Calculations on rhombohedral Sr$_{2}$InO(OH)$_{3}$ in No. 160 with r²SCAN yield a V/N of 15.3 Å³/atom.

With r²SCAN, we obtain for tetragonal HgCdBe$_{2}$Te$_{4}$ in No. 121 a formation energy per atom of -0.37 eV/atom.

With r2SCAN+rVV10, we obtain for Hg2Be3Se3 in Pmm2 a formation energy per atom of -0.63 eV/atom.

Calculations on orthorhombic ordered Hg$_{0.5}$Cd$_{0.5}$As$_{2}$ in No. 20 with r2SCAN+rVV10 yield a G of 18 GPa and an E-modulus of 46 GPa.

Calculations on rhombohedral LiBiTe$_{2}$ in No. 166 with r2SCAN+rVV10 yield a formation energy per atom of -0.60 eV/atom.

With r²SCAN, we obtain for orthorhombic CdSnP$_{14}$ in No. 62 a V/N of 22.6 Å³/atom.

Calculations on monoclinic Cu$_{2}$Ga$_{2}$SeS$_{3}$ in No. 5 with HSE06 with spin-orbit coupling where it matters, at 300 K yield a m*$_{DOS}$,e (HSE06) of 0.18 mₑ.

With r2SCAN, from the optical spectrum, we obtain for cubic Ba$_{3}$AgBi$_{4}$O$_{12}$ in No. 229 a plasma frequency ω$_{p}$ of the free electrons of 3.94 eV.

With r²SCAN, we obtain for trigonal CaSi$_{2}$B$_{2}$O$_{8}$ in No. 147 a B$_{0}$ of 131 GPa. As measured, CaSi2B2O8 (danburite, Pnma) has a bulk modulus of 113.6 GPa (single crystal, isothermal, K' fixed at 4, single-crystal X-ray diffraction).

Calculations on triclinic Ca$_{2}$V$_{5}$O$_{14}$ in No. 1 (temperature: 300) with Boltzmann equation in PET-OMat, on a structure that the potential relaxed and DFT didn't (remark: without scattering by spins) yield a direction-averaged lattice thermal conductivity at room temperature from the phonon BTE with a machine-learning interatomic potential of 1.30 W/m·K, a κ$_{ph}$ at room temperature along the most thermally conductive direction, from the BTE using a machine learning potential (MLP) of 1.72 W/m·K, a Boltzmann-transport lattice thermal conductivity κ$_{l}$ along the poorest-conducting direction at room temperature from a machine-learned force field of 0.82 W/m·K, a highest-to-lowest directional ratio of lattice thermal conductivity κ$_{l}$ at room temperature obtained by solving the BTE with a machine learning potential (MLP) of 2.09, a mean phonon thermal conductivity κ$_{ph}$ at room temperature for isotopically pure material (Boltzmann transport, machine-learned force field) of 1.30 W/m·K and an aa component of the lattice thermal conductivity tensor at room temperature (phonon Boltzmann equation, ML interatomic potential) of 1.70 W/m·K.

Calculations on orthorhombic Ni$_{2}$(TeO$_{3}$)F$_{2}$ in No. 62 (temperature: 300) with Boltzmann equation in r2SCAN+U yield a mode-averaged phonon linewidth normalized by frequency at room temperature in r2SCAN with a Hubbard U correction of 1.6 % and a r2SCAN+U coherence fraction κ$_{C}$/(κ$_{P}$ + κ$_{C}$) at room temperature of 7 %.

With r²SCAN, we obtain for monoclinic calcium dioxide (CaO$_{2}$) in No. 15 a crystal density of 3.24 g/cc, an E$_{hull}$ (compound itself excluded from the hull) of -5 meV per atom and a cohesive energy E$_{c}$ of 4.74 eV/atom. In the lab, CaO2 (I4/mmm) shows a density of 3.23 g/cm³.

Calculations on orthorhombic Ge$_{3}$TeSe$_{2}$ in No. 62 with r2SCAN+rVV10 yield a V/N of 25.3 Å³/atom.

With derived from displacements and Berry phases for the dielectric response (r2SCAN+U), we obtain for MgV4O9 in P4/n a lowest polar phonon frequency of 166 1/cm.

With G0W0@r2SCAN, we obtain for Sn3SbTe2 in P-3m1 (start: r²SCAN) a τ$_{e}$ at 2 eV (G₀W₀) of 14.5 fs, an inelastic mean free path (IMFP) of 2 eV electrons from G₀W₀ of 18.2 nm, a G0W0 hole lifetime at 2 eV of 8.6 fs, a hot-hole inelastic mean free path λ$_{h}$ at 2 eV from one-shot GW of 6.8 nm and an inelastic mean free path (IMFP) of 5 eV electrons from G₀W₀ of 2.8 nm.

Calculations on monoclinic Hg$_{3}$ZnAu$_{8}$O$_{16}$ in No. 5 with r²SCAN yield an ε$_{∞}$ (r2SCAN) of 7.81.

With phonons at Γ and the response to a field (r2SCAN+rVV10), we obtain for hexagonal molybdenum(IV) telluride (temperature: 600, bands: hse06, carriers: holes, doping: 19) a relative permittivity ε$_{r}$ (static, AMSET input) of 16.6 and an effective energy of the polar optical phonons of 32 meV.

With strained cells' levels (r2SCAN, without spin-orbit coupling), we obtain for orthorhombic boric oxide (B$_{2}$O$_{3}$) in No. 60 (temperature: 300, bands: hse06, carriers: electrons, doping: 19) a conduction-band deformation potential of 10.0 eV.

Calculations on rhombohedral LuO6Sb3 in R-3 with r2SCANh yield a V/N of 16.0 Å³/atom.

Calculations on cubic zirconium oxide sulfide (wavelength: 193) with HSE06 with independent particles, at long wavelengths yield a HSE06 independent-particle refractive index in the long-wavelength limit of 2.51 and a long-wavelength birefringence in the independent-particle approximation with HSE06 bands of 0.000.

With r2SCAN+rVV10, we obtain for a (0001)-oriented rhombohedral Ba$_{7}$Sn$_{4}$Sb$_{3}$O$_{21}$ surface in No. 166 a surface energy γ of 0.63 J/m2.

Calculations on tetragonal copper tantalum telluride (Cu$_{3}$TaTe$_{4}$) in No. 120 with r²SCAN yield a crystal density of 6.73 g/cc, an E$_{hull}$ (compound itself excluded from the hull) of 75 meV per atom and a cohesive energy E$_{c}$ of 3.83 eV/atom.

With HSE, we obtain for tetragonal barium orthotellurate (Ba$_{3}$TeO$_{6}$) in No. 88 a calculated lowest direct bandgap of 5.21 eV.

With HSE, we obtain for SrCaSn2O6 in Pmc21 a formation energy per atom of -2.28 eV/atom.

With r²SCAN, we obtain for orthorhombic La$_{2}$BiO$_{2}$ in No. 72 a net magnetization of 0.00 μB per atom.

With DD-r2SCANH with spin-orbit coupling, we obtain for orthorhombic aluminium antimonate (AlSbO$_{4}$) in No. 65 a DD-r2SCANH minimum direct gap minus fundamental gap of 0.00 eV.

With HSE, we obtain for Ag2Be6ScAlO10 in P-3m1 a calculated lowest direct bandgap of 3.79 eV.

Calculations on tetragonal Au$_{2}$Zn$_{3}$ in No. 139 with r²SCAN yield a calculated energy gap of 0.00 eV.

Calculations on rhombohedral Pb$_{3}$Ge$_{10}$Te$_{10}$S$_{3}$ in No. 146 with r2SCAN+rVV10 yield a net magnetization of 0.00 μB per atom.

With r²SCAN, we obtain for monoclinic TmCuTe$_{2}$ in No. 10 a crystal density of 7.40 g/cc and an E$_{hull}$ (compound itself excluded from the hull) of 29 meV per atom.

Calculations on Cd4ZnO5 in R3m with HSE yield a V/N of 15.4 Å³/atom.

With r2SCAN+rVV10, we obtain for orthorhombic MgAl$_{2}$SiP$_{4}$ in No. 26 a r2SCAN-BTE κ$_{l}$ ∥ a at room temperature of 30.03 W/m·K, a b-axis lattice thermal conductivity at room temperature from the Boltzmann transport equation with r2SCAN of 29.45 W/m·K, a lattice contribution to the c-axis thermal conductivity at room temperature from Boltzmann transport theory at the r2SCAN level of 28.04 W/m·K, a cutoff MFP giving half of the total lattice thermal conductivity at room temperature by the BTE with the r2SCAN meta-GGA of 320.1 nm, a mean κ$_{lat}$ at room temperature with no phonon–isotope scattering (r2SCAN phonon BTE) of 29.75 W/m·K and a Γ$_{4ph}$/Γ$_{total}$ of heat-carrying phonons at room temperature (r2SCAN, BTE) of 6.6 %.